Computed values

Calculations on SrCu(SeO4)2 [No. 2] with r2SCAN+U yield an E_form of -1.31 eV per atom.